Computed values

HSE06 hybrid DFT gives Ag5 F2 O4 P1 (Amm2) a calculated least direct gap of 1.89 eV and a calculated band gap with spin-orbit coupling of 1.48 eV.
HSE06 hybrid DFT gives Dy1 Na1 Ni1 O6 W1 (P2$_{1}$) (remark: 4f levels left out) a calculated least direct gap of 4.40 eV and a calculated band gap with spin-orbit coupling of 4.22 eV.
HSE06 hybrid DFT gives SnCl4·8H2O (C2/c) a calculated least direct gap of 5.12 eV, a calculated band gap with spin-orbit coupling of 5.03 eV and a calculated least direct gap with spin-orbit coupling of 5.11 eV.
HSE06 hybrid DFT gives Ba1 Mn1 Te3 Zn1 (Cmcm) a calculated least direct gap of 1.68 eV and a calculated band gap with spin-orbit coupling of 1.61 eV.
r2SCAN+rVV10 gives At1 Cd1 Po1 (C2/m) a calculated least direct gap of 0.92 eV, a calculated band gap with spin-orbit coupling of 0.43 eV and a calculated least direct gap with spin-orbit coupling of 0.66 eV.
HSE06 hybrid DFT gives Br1 N3 Nd6 S4 (Pnma) (remark: 4f levels left out) a calculated least direct gap of 2.40 eV.
HSE06 hybrid DFT gives C$_{4}$H$_{14}$N$_{12}$O$_{2}$ (P2$_{1}$/c) a calculated least direct gap of 3.92 eV and a calculated band gap with spin-orbit coupling of 3.82 eV.
HSE06 hybrid DFT gives C$_{24}$H$_{30}$Ho$_{2}$O$_{18}$P$_{6}$ (P$\bar{1}$) (remark: 4f levels left out) a calculated least direct gap of 5.01 eV.